Calculated properties

Compound  Symmetry  Case  Theory  Remark  Result
Mg3Pb3Se5Te  P3m1  -  GGA-PBEsol  -  mean atomic volume 32.3 Å^3/atom
orthorhombic CrSiO₃  No. 51  -  DD-r2SCANH  not the ground state  calculated E_gap 4.45 eV
Nb3Mo3GaGe  R3  -  r²SCAN  -  B0 212 GPa
C2H4Sb4  P21/c  -1% biaxial strain in the (010) plane  rVV10  -  mean density of states in a window of roughly ±0.4 eV centred on EF 0.171 states/eV per atom; total energy per atom referenced to zero strain 0.586 meV atom⁻¹; mean in-plane normal stress in the tension-positive convention -0.526 GPa
hexagonal GeHBr₃  No. 173  -  MVS  -  hole effective mass (harmonic mean over directions) 2.390 m_e
orthorhombic Fe₆Pt₅Ni  No. 71  -  GGA-PBEsol  -  E_form -0.17 eV per atom
IrNi3Si2  P-6m2  -  GGA-PBEsol  -  calculated E_gap 0.00 eV
ZrScRu  Pmmm  -  r²SCAN  -  mass density 6.853 g cm⁻³; mean nearest-neighbour (NN) spacing 2.845 Å; a-axis lattice constant 4.589 Å; unit-cell parameter b 4.604 Å; c 10.88 Å; average distance from the Zr site to the atoms in its nearest-neighbour shell 3.030 Å
orthorhombic Y₂GaInN₄  No. 65  using the Y₂ScInN₄ cell parameters  HSE  -  mean nearest-neighbour (NN) spacing 2.237 Å; average Ga-site bond length (6 nearest neighbors) 2.309 Å
cubic ordered Zn₀.₂₅Mg₀.₇₅S  No. 215  -  WC  -  mean atomic volume 25.3 Å^3/atom
anti-La2O3-type Mg₃N₂  -  (112̄0) in-plane biaxial strain of +3%, no out-of-plane cell relaxation  r²SCAN  -  hole effective mass (harmonic mean over directions) 0.436 m_e; total energy per atom referenced to zero strain 16.05 meV atom⁻¹; mean in-plane normal stress in the tension-positive convention 7.040 GPa
orthorhombic Cd₂Pb₂SSe₂Te  No. 38  -  B1WC  -  calculated E_gap 1.57 eV